Calculated properties

LAK predicts that Ni [Pm-3n] has a magnetic moment of 0.82 μB/atom. Experimentally, Ni (Fm-3m) has a saturation moment per atom of 0.606 μB (extrapolated to 0 K).
DFT (PBEsol) predicts that orthorhombic V2Ga3Si (vanadium gallium silicide) [Fdd2] has a density of states within about 0.4 eV of the Fermi level of 0.714 states/eV per atom.
r²SCAN+rVV10 predicts that hexagonal Ta2MoS4Se2 [P-6m2] has a density of states within about 0.2 eV of the Fermi level of 0.573 states/eV per atom.
r2SCAN meta-GGA gives orthorhombic TiRu4Ge3 (titanium ruthenium germanide) [Pmmm] a volume of 13.8 Å³/atom.
DFT (PBEsol) predicts that MgSc2Ru [P4/mmm] has an elastic constant C13 of 51.73 GPa, an elastic constant C33 of 67.39 GPa, an elastic constant C44 of 50.04 GPa, a Poisson's ratio (Hill average) of 0.272, a longitudinal speed of sound in a polycrystal of 5.203 km/s and a transverse speed of sound in a polycrystal of 2.910 km/s.
DFT-LDA gives MgCd2Sn2S5 [R-3m] (remark: doubtful: the gap is so narrow that the bands may be inverted) an electron effective mass of 0.22 m_e.
HSE06 hybrid DFT predicts that orthorhombic Zn3STe2 [I2_12_12_1] has a density of 5.745 g/cm³, a mean distance to the nearest neighbour of 2.538 Å, a lattice constant a of 4.108 Å, a lattice constant b of 7.224 Å and a lattice constant c of 18.83 Å.
r2SCAN meta-GGA gives HfNb2P [Cmcm] (+4.5% biaxial strain in the (001) plane, other dimensions held) a theoretical band gap of 0.00 eV.
r2SCAN meta-GGA gives La2Sn2O7 pyrochlore (under uniaxial strain of -3% in the [001] direction) a theoretical band gap of 3.42 eV. As measured, unstrained La2Sn2O7 (pyrochlore, Fd-3m) has a band gap of 4.3 eV.
DFT (PBEsol) predicts that RuCo2Ni [Cm] (+2.25% shear strain between [100] and [010]) has a density of states within about 0.2 eV of the Fermi level of 1.467 states/eV per atom, a mean Fermi velocity of 2.409 10⁵ m/s, a spin polarisation near the Fermi level of -7.48 %, a largest spin moment on one atom of 1.278 μB, an energy relative to the unstrained cell of 1.831 meV/atom and a shear stress of 2.361 GPa.
PET-OMAD-S (machine-learned potential) predicts that orthorhombic Ge4SSeTe2 [Cmmm] has a lowest optical phonon at the zone centre (negative if imaginary) of -130.5 cm⁻¹.
PET-OMat-S (machine-learned potential) gives Sc3CAs [Cmcm] a volume of 17.4 Å³/atom.
DFT (PBEsol) gives monoclinic Pb4ZnSeTe4 [Cm] a lowest optical phonon at the zone centre (negative if imaginary) of 23.70 cm⁻¹.
HSE06 hybrid DFT gives triclinic YSc2GaN4 (yttrium scandium gallium nitride) [P1] (P1 chemical order, 50% hetero-pairs) an energy relative to the Cm order with 54% unlike pairs of 11.47 meV/atom.
DFT-LDA predicts that InNiF6 [R-3] (no spin) has a volume of 11.3 Å³/atom.
PET-MAD-S 1.6 (machine-learned potential) predicts that trigonal In4Sb (indium antimonide) [P-3m1] (remark: without LO-TO splitting) has a highest zone-center phonon of 104 cm-1.